First-principles data

rev-vdW-DF2 run on decomposition of surface-bound CH₃ to surface-bound CH₂ and H on Si-terminated PtSi(011) (b < a < c) bearing an Si precoverage of 15.8 per nm², slab cell with a surface area of 1.58 nm² (remark: not checked against measurements; the surface itself rearranges; the layer rearranges into a lower form than its reference; an adsorbed state may be short-lived; the search may have missed a lower arrangement of the layer) finished: ΔE_rxn (species adsorbed separately) = 0.18 eV
HSE06 on r2SCAN geometries run on amorphous In2O3, O atom (bonded to 3 In; 2.56 Å from the defect) at an O vacancy holding two H (charge 0; as two H on metals; the missing O was bonded to 4 In; nearest metals In at 2.1 Å, In at 2.2 Å, In at 2.4 Å, In at 2.9 Å and In at 3.9 Å) (remark: such values missed their lab check; a learned potential made the glass) finished: ¹⁷O C_Q = 4.71 MHz
DFT-r2SCAN run on calcium fluoride (Fm3̄m), point defect Tiᵢ, at the energy minimum of the migration path (remark: the supercell may bias an open shell's anisotropy; not checked against measurements) finished: isotropic elastic dipole in charge state +2 with the Fermi level at the VBM (positive for lattice expansion) = 9.2 eV
ωB97M-V/SMD//B3LYP-D4 run on hydrolytic cleavage of the Si-C bond in aqueous SiF₃-CH₃ (a cluster representing a low-k OSG dielectric), A-type (associative) path, +1 explicit H2O, neat water (remark: this method missed its lab check) finished: ΔE_elec of the intermediate (adduct) vs. separated reactants = -13.7 kJ mol⁻¹, E_elec of transition state TS2 (Si–C cleavage with 2-fold H transfer) relative to the sum of the isolated reactant energies = 119.9 kJ mol⁻¹
DFT-HSE06 run on rutile GeO2 (P42/mnm), As on Ge's site, charge 0, spin 1/2, about D2h symmetry, nucleus: O with 2 Ge at 1.87 to 1.91 Å and 1 As at 1.93 Å, 1.93 Å from the atom with the most spin, mean of 4 alike (remark: this charge is never the stable one) finished: ¹⁷O principal hyperfine coupling constant (smallest in magnitude) = -92.8 MHz, oxygen-17 hyperfine interaction tensor eigenvalue with the middle absolute value = -93.1 MHz, largest-magnitude principal value of the ¹⁷O hyperfine tensor = -140 MHz, A_iso^core(¹⁷O) = 11.4 MHz
DFT-HSE06 run on Al₇BN₈ (Cm), point defect Si_N, chemically ordered alloy, host site 2a with 1 B/3 Al coordination, d_avg = 1.83 Å, Δμ = 0 relative to the pure elements (remark: not checked against measurements) finished: formation energy with the Fermi level at midgap = 7.97 eV, favored charge state for the Fermi level at the gap center = 3 e, formation energy in the +4 charge state with the Fermi level at the valence band maximum = -1.66 eV, formation energy in the +3 charge state with the Fermi level at the valence band maximum = 0.40 eV, formation energy in the 0 charge state with the Fermi level at the valence band maximum = 8.03 eV, formation energy in the -1 charge state with the Fermi level at the valence band maximum = 11.10 eV
ωB97M-V//r2SCAN+rVV10 run on α-AlF3(01-12) at its sixfold site, reaction Al(C2H5)* + F* + C2H6(g) → Al(C2H5)2* + HF(g) at a top Al atom (originally bonded to 6 F), 1.92 nm² cell (remark: not checked against measurements; a state may be metastable) finished: ΔE_uptake of the ligand = 3.39 eV
DFT-r2SCAN run on β-gallium oxide, Mg_Ga–S_O center, net charge +1, Ga and O sites with Ga–O bond lengths of 1.94–2.07 Å (×6) and 1.84–1.94 Å (×3) respectively finished: Bader partial charge q on one gallium atom lying 3.9 Å from the defect center = 2.00 e, Bader partial charge q on one gallium atom lying 4.0 Å from the defect center = 1.99 e, Bader partial charge q on one oxygen atom lying 5.3 Å from the defect center = -1.28 e, Bader partial charge q on one oxygen atom lying 5.5 Å from the defect center = -1.30 e, Bader partial charge q on one gallium atom lying 5.6 Å from the defect center = 1.95 e, Bader partial charge q on one oxygen atom lying 6.3 Å from the defect center = -1.29 e